DFT results

KDA (KH₂AsO₄) in I4̄2d, no. 122 was studied in r2SCAN, where its valence-band separation Ev1 − Ev2 equals 0.00 eV. Within r²SCAN+rVV10, trigonal SrScInBr₆ in P3̄1c, no. 163 is found to have a valence-band separation Ev1 − Ev2 of 0.45 eV. Within r²SCAN+rVV10, cubic RbK₃Cl₄ in Pm3̄m, no. 221 is found to have a valence-band separation Ev1 − Ev2 of 0.00 eV. trigonal Ga₂HfCl₆ in P3̄1m, no. 162 was studied in r²SCAN+rVV10, where its valence-band separation Ev1 − Ev2 equals 0.74 eV. Within r²SCAN+rVV10, orthorhombic CsPbCl₃ in Pnma, no. 62 is found to have a valence-band separation Ev1 − Ev2 of 0.61 eV. Within r²SCAN+rVV10, C5H5F3N2O3 in P21/c is found to have a valence-band separation Ev1 − Ev2 of 0.00 eV. Within r²SCAN+rVV10, triclinic C₁₄H₁₂N₂O₈ in P1̄, no. 2 is found to have a valence-band separation Ev1 − Ev2 of 0.18 eV. cubic ScMgRhSn in F4̄3m, no. 216 was studied in r2SCAN, where its valence-band separation Ev1 − Ev2 equals 0.39 eV.